{"formula": "In3Al2P2As3", "sg": "R3m", "xc": "B3LYP", "elastic stiffness c33 [GPa]": 128.0, "elastic stiffness c44 [GPa]": 32.06, "Poisson's ratio (Voigt–Reuss–Hill average)": 0.250, "empirically estimated Vickers hardness [GPa]": 5.521, "polycrystalline longitudinal sound velocity [km s⁻¹]": 5.011, "transverse acoustic velocity vT in polycrystalline form [km s⁻¹]": 2.894}
{"formula": "ThSi2-type yttrium disilicide", "xc": "SCAN", "density of states within about 0.2 eV of the Fermi energy [states/eV per atom]": 0.408}
{"formula": "CdHg4Zn3Te8", "sg": "R3m", "xc": "hybrid DFT (HSE06)", "CBM effective mass [m0]": 0.05}
{"formula": "barium disilicide", "sg": "P6/mmm", "case": "ε_biax = -3% in the (11-20) plane, all other strains zero", "experiment": "unstrained BaSi2 (Pnma): band gap = 1.3 eV", "xc": "M06-SX", "calculated electronic band gap [eV]": 0.00}
{"formula": "Li2ZnGeS2Se2", "sg": "C2", "xc": "DFT (PBEsol)", "bulk elastic modulus [GPa]": 44}
{"formula": "Ag1 Mg1 Y2", "sg": "Fm-3m", "xc": "hybrid DFT (HSE06)", "lowest q = 0 optical phonon frequency ν_opt (minus sign if imaginary) [cm-1]": 69.12}
{"formula": "La2ScAg3", "sg": "P4/mmm", "xc": "WC", "atomic volume [Å3/atom]": 23.7}
{"formula": "Zr2CO", "sg": "P4/mmm", "xc": "rev-vdW-DF2", "lowest q = 0 optical phonon frequency ν_opt (minus sign if imaginary) [cm-1]": 184.2}
{"formula": "Ge1 Li2 Se3", "sg": "Imm2", "xc": "DFT (PBEsol)", "calculated electronic band gap [eV]": 0.58}
{"formula": "Cu1 Nb1 Ru1", "sg": "I4mm", "xc": "DFT (PBEsol)", "atomic volume [Å3/atom]": 14.3}
{"formula": "Ir1 Ni1 Rh1 Ta1", "sg": "Pmmm", "xc": "DFT-LDA", "calculated electronic band gap [eV]": 0.00}
{"formula": "lithium thioindate", "sg": "R3m", "xc": "mTASK", "CBM effective mass [m0]": 0.29}
{"formula": "rhombohedral LaAlO3", "sg": "R-3c", "case": "+0.75% shear strain between [1-100] and [11-20]", "xc": "DFT (r2SCAN)", "remark": "doubtful: the cell may not be fully relaxed", "shortest O nearest-neighbour distance [angstrom]": 1.900, "largest O–ligand distance in the first coordination shell [angstrom]": 1.905}
{"formula": "vacancy-ordered double perovskite cesium titanium(IV) bromide", "xc": "DFT (r2SCAN)", "total (electronic + ionic) dielectric constant": 6.8}
{"formula": "Pt5 S3 Se5 Te2", "sg": "P3m1", "case": "ε_biax = -3% in the (0001) plane, all other strains zero", "xc": "r2SCAN+D3(BJ)", "remark": "without LO-TO splitting", "highest Γ-point phonon frequency [cm-1]": 326}
{"formula": "Cd1 Mg1 S1 Se1", "sg": "P3m1", "case": "ε_biax = +3% in the (0001) plane, all other strains zero", "xc": "DFT (r2SCAN)", "average nearest-neighbor distance ⟨dNN⟩ [angstrom]": 2.600, "shortest Mg nearest-neighbour distance [angstrom]": 2.573, "largest Mg–ligand distance in the first coordination shell [angstrom]": 2.628}
{"formula": "Al4SiC4", "sg": "P63mc", "xc": "DFT (PBEsol)", "remark": "without LO-TO splitting", "highest Γ-point phonon frequency [cm-1]": 888}
{"formula": "Co2 Ga1 Ni1", "sg": "F-43m", "xc": "r2SCAN-L", "net magnetization [Bohr magnetons per atom]": 0.80}
{"formula": "rock-salt TaC", "sg": "Fm-3m", "case": "-1% biaxial strain in the (110) plane", "experiment": "unstrained TaC (NaCl type, Fm-3m): density = 14.5 g/cm³ (X-ray density)", "xc": "DFT (r2SCAN)", "mass density [g cm⁻³]": 14.61, "average nearest-neighbor distance ⟨dNN⟩ [angstrom]": 2.209, "shortest Ta nearest-neighbour distance [angstrom]": 2.209, "largest Ta–ligand distance in the first coordination shell [angstrom]": 2.228, "strain component in the direction normal to (110) [%]": 0.706}
{"formula": "Cu2 P1 S4", "sg": "I-42m", "case": "-1.2% (001) biaxial strain", "xc": "DFT (PBEsol)", "density of states within about 0.2 eV of the Fermi energy [states/eV per atom]": 0.820, "strain-induced change in total energy [meV/atom]": 0.427, "mean biaxial stress (tension positive) [GPa]": -0.333}
{"formula": "O8 Se3 Te1", "sg": "Ama2", "case": "-3% [010] uniaxial strain", "xc": "r2SCAN+D3(BJ)", "remark": "without LO-TO splitting", "highest Γ-point phonon frequency [cm-1]": 910}
{"formula": "Al1 N4 Sc3", "sg": "Pm-3m", "case": "P = 5 GPa", "xc": "DFT (PBEsol)", "atomic volume [Å3/atom]": 10.3}
{"formula": "Ba2AlNbO6", "sg": "Fm-3m", "case": "-1.2% uniaxial strain along [111]", "xc": "DFT (PBEsol)", "remark": "without LO-TO splitting", "highest Γ-point phonon frequency [cm-1]": 767}
{"formula": "O4 P1 Rb2 Tl1", "sg": "Imm2", "xc": "DFT-LDA", "atomic volume [Å3/atom]": 17.7}
{"formula": "tin monoselenide", "sg": "P3m1", "xc": "rVV10", "remark": "doubtful: it relaxed to a cell whose proportions differ from the given one's by over 8%; without LO-TO splitting", "highest Γ-point phonon frequency [cm-1]": 163}
{"formula": "Be1 S3 Te2 Zn4", "sg": "R3m", "case": "+2% (10-10) biaxial strain", "xc": "DFT (r2SCAN)", "remark": "without LO-TO splitting", "highest Γ-point phonon frequency [cm-1]": 494}
{"formula": "Al2 Ga1 In1 N4", "sg": "Pmm2", "xc": "rev-vdW-DF2", "calculated electronic band gap [eV]": 1.80}
{"formula": "Cl2 Sr2 Te1", "sg": "P-3m1", "xc": "GLLB-SC", "remark": "doubtful", "hole conductivity effective mass (directional harmonic mean) [m0]": 0.923}
{"formula": "O5 Se1 Ti6", "sg": "P-62m", "xc": "RPA@r2SCAN", "formation energy from the elements [eV per atom]": -2.17}
{"formula": "Au2 Cr1 Pd1", "sg": "P4/mmm", "xc": "hybrid DFT (HSE06)", "density of states within about 0.4 eV of the Fermi energy [states/eV per atom]": 0.320, "spin polarization near the Fermi level [%]": 55.59, "max. atomic spin moment ms [μ_B]": 4.047}
{"formula": "Al4N3P", "sg": "P-43m", "xc": "DFT (r2SCAN)", "atomic volume [Å3/atom]": 12.6}
{"formula": "H1 K1 Rb2 Te1", "sg": "P4/mmm", "case": "+1% [100] uniaxial strain", "xc": "DFT (PBEsol)", "atomic volume [Å3/atom]": 32.8}